DFT results

| Formula | Case | Theory | Remark | ΔEB(Al 2p3/2) relative to the substrate line [eV] |
|---|---|---|---|---|
| bare, unpassivated (0001) surface of the α polymorph of Al2O3 | surface Al atom (bonded to 3 O, and to Cl of the adsorbate; 0.4 Å above the adsorbate-free surface's top heavy atom; Al-O 1.72 to 1.76 Å, Al-adsorbate Cl 2.20 Å) beside intact adsorbed SnCl4, surface coverage 0.73 nm⁻² | PBEsol ΔSCF on r2SCAN+rVV10 geometries | its lab check passed, but had no case like this; partly dissociated, with a bond stretched by over 18%; at best metastable, as a reacted form is lower | -0.21 |